Formula; System; Functional; Remark; Result
the gas-phase dissociative ionization e⁻ + ZnF2 → ZnF + F⁺ + 2 e⁻; -; r2SCAN-D4//ωB97X-D3(BJ); not checked against measurements; thermochemical threshold energy at 0 K 22.60 eV
reaction hfac* + O* → CF3C(O)CC(CF3)O* + OH* on Ir(211); hfac: hexafluoroacetylacetonate; optB88-vdW//rev-vdW-DF2; not checked against measurements; reaction energy (each species adsorbed separately) 0.02 eV